{"compound": "Mo deposition on Mo(110) by thermal ALD (first pulse Mo((CH3)3CN)2(N(CH3)2)2, second pulse H2)", "system": "doses: 10 Pa for 2 s then 100 Pa for 10 s, with 5 s purges", "method": "a mean-field microkinetic model on RPBE//rev-vdW-DF2 (worse than guessing on published processes)", "remark": "this model missed its lab check; the model has no sink for the precursor's carbon, so any that stays limits growth; no growth of Mo; that may be false, as this functional puts deposition too far uphill", "net growth per cycle of molybdenum at a deposition temperature of 100 °C [atoms/nm²]": 0.00, "net growth per cycle of molybdenum at a deposition temperature of 200 °C [atoms/nm²]": 0.00, "net growth per cycle of molybdenum at a deposition temperature of 300 °C [atoms/nm²]": 0.00, "net growth per cycle of molybdenum at a deposition temperature of 400 °C [atoms/nm²]": 0.00}
{"compound": "thermal ALD of MoSi2 on Si-terminated tetragonal MoSi2(112) from Mo(C6H6)2, then SiH2I2", "system": "doses: 10 Pa for 2 s then 100 Pa for 10 s, with 5 s purges", "method": "a mean-field microkinetic model on r2SCAN+rVV10//rev-vdW-DF2 (worse than guessing on published processes)", "remark": "this model missed its lab check; the model has no sink for the precursor's carbon, so any that stays limits growth; some by-products' volatility is assumed; saturation is unsure, as dense layers rebuild the surface; no growth of MoSi2, with solid SiC favoured; that may be false, as this functional puts deposition too far uphill; not yet steady; the lack of growth may be false, as a ligand can't leave in the model", "net growth per cycle of molybdenum at a deposition temperature of 300 °C [atoms/nm²]": 0.018, "net growth per cycle of silicon at a deposition temperature of 300 °C [atoms/nm²]": 0.035}
{"compound": "Mo3Si-on-Mo3Si(110) thermal ALD (Si-terminated starting surface, MoF6 pulse then SiH2Cl2 pulse)", "system": "doses: 10 Pa for 2 s then 100 Pa for 10 s, with 5 s purges", "method": "a mean-field microkinetic model on rev-vdW-DF2 (worse than guessing on published processes)", "remark": "this model missed its lab check; some by-products' volatility is assumed; saturation is unsure, as dense layers rebuild the surface; self-limited growth, off the film's composition", "net growth per cycle of molybdenum at a deposition temperature of 100 °C [atoms/nm²]": 0.33, "net growth per cycle of silicon at a deposition temperature of 100 °C [atoms/nm²]": 0.66}